DFT results

loss of one H atom from adsorbed CH2CHCHCH2O to the Ru(10-11) surface, leaving CH2CHCCH2O* and H*; r2SCAN+rVV10//rev-vdW-DF2 (remark: the same calculation in rev-vdW-DF2 missed its lab check); E_TS − E_IS, with the adsorbed reactant as initial state 0.15 eV
clean TiC(100) surface with an adsorbed Ir_2 cluster, most stable of the structures adsorbed flat; r2SCAN+rVV10; minimum Ir-Ir interatomic distance in the cluster 2.69 angstrom; shortest interatomic distance to C in the surface 1.91 angstrom; Bader charge transfer from the cluster to the support (positive when the cluster loses electrons) -0.49 e; cluster-projected net spin moment, Hirshfeld scheme 0.0 Bohr magnetons; binding energy of the cluster to the surface, relative to the free cluster in the same frozen geometry (positive if bound) 8.36 eV
gaseous Ag(allyl)⁻, doublet, anion of: (allyl)silver; ωB97X-D3(BJ); shortest center-to-ligand Ag-C distance 2.225 angstrom; center-to-ligand d_max(Ag–C) 3.942 angstrom
In dangling bond (back-bonded to two P and one O) near the HfO2/In-terminated InP(001) interface, 0.9 Å into the InP from interface 2, the lower cation-terminated (001) face of InP against HfO2, total charge 0, reaction: In• + H2 → In-H + H; DFT (r2SCAN) (remark: one path at one site in one model; the released atom ends up bonded, not free; not checked against measurements); activation barrier in the forward direction 1.76 eV; E_TS − E_FS 0.51 eV; reaction energy 1.25 eV